{"compound": "InGaAlSb₃", "space_group": "Imm2", "system": "(100)-oriented surface, 6.7 Å film", "method": "HSE", "theoretical band gap [eV]": 0.4}
{"compound": "Ta₂NbN₃", "space_group": "P3", "system": "molybdenum on the niobium site (Mo_Nb) (3-fold site), 1 in 6", "method": "GGA-PBEsol", "density of states within about 0.4 eV of the Fermi level [states/eV per atom]": 0.166}